Computed values

We ran r2SCAN on the (11-1) surface of Zr2Ti3Ge4 (P21/c) and found that its surface formation energy is 1.9 J/m².
We ran r2SCAN on Pr2ScSi2(301) surface (P4/mbm, tetragonal) and found that its surface formation energy is 1.3 J/m².
We ran r2SCAN on Mg8PdPt2(123) surface (Immm, orthorhombic) and found that its work function is 3.9 eV.
We ran r2SCAN on V4W3Al (Pmmm, orthorhombic) (remark: the magnetic order is undecided) and found that its net magnetization is 0.0 Bohr magnetons per atom.
When TaWS4 (Pm, monoclinic) is calculated with r2SCAN+rVV10, the isolated-layer ionization energy IE (work function if metallic) is 6.02 eV, the vacuum level difference across the freestanding monolayer is 0.00 eV, the calculated ΔEg (free-standing 1L − bulk) is 0.00 eV, the net magnetic moment per unit area of a freestanding monolayer is 0 μB per nm² and the E_exf is 24.4 meV Å⁻².
When the (130) surface of Ta4CoC2 (Cmcm) is calculated with r2SCAN, the non-dissociative H2O adsorption energy with the r2SCAN functional is -0.93 eV.
When Tl2Hf5N3 (R-3m, rhombohedral) is calculated with r2SCAN, the shear modulus μ is 96 GPa and the elastic modulus is 242 GPa.
When the H_i defect in iridarsenite (IrAs2) (P21/c, monoclinic) is calculated with the study of a defect in DD-RSH-CAM (with r2SCAN's lattice and size correction), the donor level below the CBM (DD-RSH-CAM) is 0.22 eV and the deepest defect level from the nearest band edge (DD-RSH-CAM) is 0.22 eV.
We ran r2SCAN on SrCu2Al3 (P6/mmm, hexagonal) and found that its shear modulus μ is 62 GPa and its elastic modulus is 149 GPa.
We ran LDA on TaRu5 (P-62m, hexagonal) and found that its density is 13.82 g/cc, its decomposition energy ΔEd (compound minus competing phases) is 51 meV atom⁻¹ and its DOS at EF is 1.06 per eV per atom.
When Cr2TiO8 (C2/m) is calculated with HSE06, on the structure from r2SCAN+rVV10, the ε∞ (HSE06) is 4.85.
When Al2S3 (R-3c, rhombohedral) is calculated with DD-r2SCANH, the excess of the smallest direct bandgap over the fundamental bandgap at the DD-r2SCANH level is 0.31 eV.